First-principles data

alpha-Al2O3, v_Al defect by DFT-HSE06 (remark: v_Al(+3) can rearrange into a lower defect; the host may rearrange around v_Al(+3); v_Al can rearrange into a lower defect; another spin is within 0.1 eV) -> net spin moment (charge +3) 4 μB